DFT results

## (10-10) 180° domain wall in wurtzite ZnO, the zigzag inversion boundary IDB*, at +4% biaxial strain across the polar axis
LDA on r²SCAN+rVV10 geometries results
remark: not checked against measurements
wall energy: 137.1 mJ/m²
barrier for the whole wall to move one step: 130.0 mJ/m²

## adsorbate-free Si(100) with buckled Si-Si dimers in a p(2×2) arrangement, surface Si atom (bonded to H and 3 Si, and to B of the adsorbate; 0.5 Å below the adsorbate-free surface's top heavy atom) beside intact adsorbed BH3, coverage 0.85 per nm²
r²SCAN+rVV10 results
remark: partly dissociated, with a bond stretched by over 18%
bond length Si-H: 1.61 Å
shortest bond length Si-Si: 2.35 Å
longest bond length Si-Si: 2.36 Å
bond length Si-B (to the adsorbate): 2.28 Å

## W(cyclo[CCHCHCHCHCH]) adsorbed on Si-terminated tetragonal WSi2(112)
optB88-vdW//rev-vdW-DF2 results
remark: the same calculation in rev-vdW-DF2 missed its lab check
formation energy (against W(s), CH4(g) and H2(g)): 5.42 eV

## gaseous (hexafluoroacetylacetonato)(vinyltrimethylsilane)copper (Cu(hfac)(vtms)), F atom (bonded to C; one of 6 alike), isolated molecule
r²SCAN on r²SCAN+rVV10 geometries results
Bader charge of F (ground state): -0.66 e
Bader charge of F (with the core hole, counting its charge): 0.07 e
range of the initial-state F 1s shifts over the like atoms (highest less lowest): 0.13 eV

## zincblende GaAs, O interstitial (O_i), charge 0, C1 symmetry, local vibrational mode: the highest of 2, an asymmetric As-O-Ga stretch
r2SCAN results
isotope shift of the harmonic wavenumber (¹⁸O in place of ¹⁶O at the defect's O): -43.7 cm-1

## OH-functionalized amorphous SiO2 at 4.1 OH/nm², etch step (*O)3SiF + HF(g) + iPrOH(g) → (*O)2SiF2 + *OH + CH3(CH(CH3)(OH))(g) (HF breaking the Si-O back bond, with iPrOH as the proton's relay), at the Si that starts bonded to F at 1.58, O at 1.60, O at 1.61 and O at 1.63 Å, whose 1.61 Å bond breaks, 1.45 nm² cell
transition-state theory on rev-vdW-DF2//r²SCAN+rVV10 results
remark: r2SCAN+rVV10 missed its lab check on barriers; one patch of a glass that a learned potential made; one site of one small amorphous model; the reference surface relaxed to a lower form; the surface is metastable, as it has a lower form
log10 of the rate constant of crossing the barrier in s⁻¹ (from the adsorbed state, 25 °C): -2.8
log10 of the rate constant of crossing the barrier in s⁻¹ (from the adsorbed state, 250 °C): 3.6
log10 of the rate constant of crossing the barrier in s⁻¹ (from the adsorbed state, 600 °C): 6.9

## phosphosilicate glass (P/Si molar ratio 0.125, simulated as Si32P4O74), reaction P=O + NH3 → P(NH2)-OH of one molecule with one P=O bond, at one 1.45 Å bond picked for a low transition state, with the attacked P bonded to 4 O, and the double bond's O to 1 P, in the product
r²SCAN+rVV10 results
remark: the glass is a bond-switching model
distance from the attacked P to the double bond's O: 1.61 Å
distance from the attacked P to the molecule's N: 1.73 Å
distance from the molecule's N to the transferred H: 2.17 Å
distance from the double bond's O to the transferred H: 0.97 Å

## gas-phase dissociative electron attachment e⁻ + Se(SiMe3)2 → Se(SiMe3) + SiMe3⁻
r²SCAN-D4//ωB97X-D3(BJ) results
remark: not checked against measurements
thermochemical threshold energy at 0 K: 2.72 eV

## t-phase Hf0.5Zr0.5O2 (space group P42/nmc) with 12.5 cation% Y and 6.25 cation% W, stress-free, one quasi-random Hf13Zr13Y4W2O64 cell
HSE06 results
remark: not checked against measurements; the tetragonal cell is distorted, and is tetragonal only on average
shortest edge of the pseudocubic cell: 5.076 Å
middle edge of the pseudocubic cell: 5.142 Å
longest edge of the pseudocubic cell: 5.306 Å

## a-Si3N4 with an areal density of 4.3 per nm² for NH2 and 4.3 per nm² for NH, reaction N-H* + LaCp3 → N-La(C5H5)2* + CpH (LaCp3 = tris(cyclopentadienyl)lanthanum), 1.16 nm² cell
optB88-vdW//r²SCAN+rVV10 results
remark: not checked against measurements; its edge-sharing tetrahedra may be unusually reactive; one patch of a glass that a learned potential made; the slab has a lower form
reaction energy (from the separated reactants to the adsorbed products): -1.11 eV
reaction energy (from the separated reactants to the separated products): -0.46 eV
desorption energy of the gaseous product: 0.65 eV

## amorphous In-Ga oxide (In:Ga = 1:2), O atom (neighbours Ga at 1.89 Å (which has 5 O), In at 2.07 Å (5 O), In at 2.19 Å (5 O); 2.36 Å from the defect) at an O vacancy (charge +1; the missing O was bonded to 1 In and 2 Ga; nearest metals Ga at 1.8 Å, Ga at 1.9 Å, In at 2.0 Å, Ga at 3.0 Å and Ga at 3.3 Å)
r2SCAN results
remark: not checked against measurements; a learned potential made the glass; this form is never the stable one in HSE06
isotropic ¹⁷O hyperfine coupling: -85.0 MHz
principal ¹⁷O hyperfine value (smallest in size): -73.0 MHz
principal ¹⁷O hyperfine value (middle in size): -75.0 MHz
principal ¹⁷O hyperfine value (largest in size): -108 MHz

## decomposition of *H2 to 2 *H over IrSi(011) with Si termination (axis convention b < a < c)
RPBE//rev-vdW-DF2 results
remark: the saddle is mainly another motion than the bond's breaking
activation barrier from the adsorbed reactant: 0.53 eV
energy of the transition state relative to the gas-phase reactant: 0.55 eV

## an isolated pair of neutral Mo and Re atoms, lowest electronic state found, head-on collision, by centre-of-mass energy
scalar-relativistic ωB97M-V results
remark: not checked against measurements
distance of closest approach (at 300 eV): 0.941 Å
distance of closest approach (at 1000 eV): 0.714 Å
distance of closest approach (at 3000 eV): 0.525 Å

## pristine Mo(110), reaction SiMe2(C2H4CF3)(NMe2) → C7H15F3NSi* + H* (by C-H scission; SiMe2(C2H4CF3)(NMe2) = (dimethylamino)dimethyl(3,3,3-trifluoropropyl)silane), 1.12 nm² cell, gas at 10 Pa
transition-state theory on optB88-vdW//r²SCAN+rVV10 results
remark: r2SCAN+rVV10 missed its lab check on sticking probabilities
Arrhenius activation energy of the reaction from the adsorbed state (250 °C): 0.38 eV
log10 of the rate constant of the reaction from the adsorbed state in s⁻¹ (250 °C): 8.8
log10 of the reverse rate constant in s⁻¹ (250 °C): 2.4
log10 of the reaction probability per collision (250 °C): 0.0

## Li/Hf co-substituted wurtzite AlN with cation-site fractions of 4.17% Li and 8.33% Hf, stress-free, one quasi-random Al42Hf4Li2N48 cell
PBEsol results
remark: not checked against measurements
lattice constant a: 3.160 Å
lattice constant c: 5.003 Å

## CoAl (Pm-3m), F migration by the interstitial mechanism, under 1 bar each of HF and H2, as if the solution stayed dilute and no compound formed
RPBE + harmonic transition-state theory on rescaled r²SCAN geometries and vibrations results
remark: not checked against measurements; run without spin, though r2SCAN would give the crystal moments
log10 of the permeability in atoms/(m s) (100 °C): -40.3
log10 of the permeability in atoms/(m s) (400 °C): -14.3
log10 of the permeability in atoms/(m s) (800 °C): -2.2

## a-InGaZnO4 at a low density of 4.75 g/cm³, O atom (bonded to 1 In and 2 Ga; 2.78 Å from the defect) at an O vacancy holding one H (charge +1; as H on metal; the missing O was bonded to 1 Ga and 3 Zn; nearest metals Ga at 1.7 Å, Zn at 2.0 Å, Zn at 2.3 Å, Zn at 2.6 Å and Ga at 3.8 Å)
HSE06 on r²SCAN geometries results
remark: such values missed their lab check; a learned potential made the glass
quadrupole coupling C_Q of ¹⁷O: 4.49 MHz

## amorphous indium gallium oxide with an atomic In:Ga ratio of 1:5, O vacancy holding two H (charge +1; as H2; the missing O was bonded to 3 Ga; nearest metals Ga at 2.2 Å, Ga at 2.2 Å, Ga at 2.5 Å, In at 3.5 Å and Ga at 3.7 Å)
HSE06 results
remark: not checked against measurements; a learned potential made the glass; it may ionize in a larger cell
energy relative to the mean of the two neighbouring charge states (positive if this form is never stable): 1.26 eV

## CH2C* decomposition to CH2* and C* over Si/Ti-terminated TiSi2(131) (C54 phase, a < b < c)
harmonic transition-state theory on r²SCAN+rVV10//rev-vdW-DF2 results
remark: the same calculation in rev-vdW-DF2 missed its lab check on barriers
log10 of the forward rate constant in s⁻¹ (200 °C): -4.4
log10 of the forward rate constant in s⁻¹ (300 °C): -1.3
log10 of the forward rate constant in s⁻¹ (400 °C): 0.9

## gaseous [B(SH)3]2
PBE0-D3(BJ) results
B-S distance (centre to ligand): 1.801 Å
intrinsic atomic orbital charge on the central B: -0.16 e
Bader charge on the central B: 1.74 e
distance between the two central atoms: 4.011 Å

## wurtzite GaN (P6_3mc), Li interstitial (Li_i), charge +1
HSE06 results
distance from Li to N (the 4th nearest N): 2.58 Å
stretching force constant between Li and N (the 4th nearest N): -1.0 eV/Å²

## aluminum–niobium neutral-atom pair in isolation, lowest electronic state found, head-on collision, by centre-of-mass energy
scalar-relativistic ωB97M-V results
remark: not checked against measurements
distance of closest approach (at 1 eV): 1.930 Å
distance of closest approach (at 3 eV): 1.770 Å
distance of closest approach (at 10 eV): 1.539 Å
distance of closest approach (at 30 eV): 1.288 Å
distance of closest approach (at 100 eV): 1.010 Å
distance of closest approach (at 300 eV): 0.740 Å

## amorphous In-Ga oxide (In:Ga = 1:1), O atom (of a hydroxyl; neighbours Ga at 1.86 Å (which has 4 O), In at 2.14 Å (5 O); H at 1.038 Å; 1.04 Å from the defect) at interstitial H (charge +1; as a hydroxyl; nearest metals Ga at 2.4 Å, In at 2.7 Å, Ga at 2.8 Å, In at 2.9 Å and In at 3.1 Å), 1 eV broadening, energy scale calibrated to ZnO's measured peak
r²SCAN with a full core hole results
remark: not checked against measurements; a learned potential made the glass; includes a lasting rearrangement of the glass
peak cross-section of the O K-edge absorption (1st of 4 peaks): 0.65 Mb
peak cross-section of the O K-edge absorption (2nd of 4 peaks): 0.86 Mb
peak cross-section of the O K-edge absorption (3rd of 4 peaks): 1.51 Mb
peak cross-section of the O K-edge absorption (4th of 4 peaks): 0.57 Mb

## the gas-phase reaction InCl3 + NH3 → InCl2(NH2) + HCl
ωB97M(2)//PBE0-D3(BJ) results
remark: not checked against measurements
reaction enthalpy at 298 K: 85.4 kJ/mol